Computed values

Co5Zn in C2/m by r²SCAN → calculated band-gap energy 0.0 eV